DFT results

We ran DD-PBE0 on HSE06 geometries on Ca on Al's site next to S on N's site in wurtzite AlN [P63mc] (charge +1, spin 1/2, about Cs symmetry, nucleus: N with 3 Al at 1.89 to 1.97 Å and 1 Ca at 2.18 Å, with the most spin) and found that its isotropic part of the nitrogen-14 hyperfine tensor is 24.2 MHz, its axial part b of the ¹⁴N hyperfine interaction (A∥ = a_iso + 2b) is 35.3 MHz, its ¹⁴N NQCC is 4.80 MHz and its ∫(ρ↑ − ρ↓) dV over the atom's Voronoi cell is 0.737 electrons.
When B on N's site next to interstitial H in h-BN [P63/mmc] (at the measured lattice, charge 0, spin 1/2, about Cs symmetry, nucleus: N with 3 B at 1.43 to 1.46 Å, 2.66 Å from the atom with the most spin, mean of 2 alike) is calculated with r²SCAN on HSE06 geometries (remark: in a test radical the isotropic part was over 25% off the all-electron value), the isotropic part of the nitrogen-14 hyperfine tensor is 4.05 MHz and the axial part b of the ¹⁴N hyperfine interaction (A∥ = a_iso + 2b) is 1.79 MHz.
When Cd on Ga's site next to Sc on Ga's site in wurtzite GaN [P63mc] (charge 0, spin 1/2, about Cs symmetry, nucleus: N with 2 Ga at 1.89 Å, 1 Sc at 2.04 Å and 1 Cd at 2.14 Å, 3.49 Å from the atom with the most spin) is calculated with PBEsol on HSE06 geometries, the isotropic part of the nitrogen-14 hyperfine tensor is 0.61 MHz, the axial part b of the ¹⁴N hyperfine interaction (A∥ = a_iso + 2b) is 2.37 MHz, the ¹⁴N NQCC is -1.28 MHz and the ∫(ρ↑ − ρ↓) dV over the atom's Voronoi cell is 0.046 electrons.